| Formula | Space group | Method | Result |
|---|---|---|---|
| Co-Pt compound Co₂Pt | Cmcm, No. 63 | HSE06 | electronic density of states near the Fermi level (within about 0.2 eV) 0.343 states/eV per atom; spin polarization around the Fermi energy -23.62 %; largest atomic spin magnetic moment 2.232 μ_B |
| Sc₅BiSiSe₃S₂ | Cm, No. 8 | r2SCAN | volume 22 Å3/atom |